Computed values

compound  space group  method  density of electronic states g(E) within roughly 0.2 eV on either side of the Fermi level [states/eV per atom]
trigonal Y2Pt3RhAl2  No. 156  r²SCAN+rVV10  0.458